VAg (Pmma) | MACE-MPA-0 (machine-learned potential) (remark: without LO-TO splitting) | highest-frequency Γ mode without LO–TO splitting 178 cm^-1
RhW (Pmma), +2.4% biaxial strain in the (010) plane | DFT-PBEsol | V/N 15.0 Å^3/atom
ZnBa2SbO6 (Fm-3m) | SevenNet-0 (machine-learned potential) | V/N 14.3 Å^3/atom
NbMgSb (P4/nmm) | DFT (LDA) | V/N 20.7 Å^3/atom
IrCsS2 (P-3m1) | r2SCAN+SOC | hole effective mass (harmonic mean over directions) 1.103 m₀
Ga2CuPSe2 (I-4m2) | DFT-PBEsol | minimum optical phonon frequency ω_min at the Γ point (imaginary modes negative) 61.10 cm^-1 | direction-averaged lattice contribution to the thermal conductivity at room temperature 10.76 W/(m K) | lattice thermal conductivity perpendicular to the c axis at room temperature 12.08 W/(m K) | mean κ_lat of the monoisotopic crystal at room temperature 10.98 W/(m K)
cubic antiperovskite Mg3NAs | rSCAN | V/N 14.9 Å^3/atom
ZnZr2N (R-3m) | vdW-DF-C09 | DOS near E_F (about ±0.2 eV) 0.575 states/eV per atom | mean magnitude of the group velocity on the Fermi surface 3.495 10⁵ m/s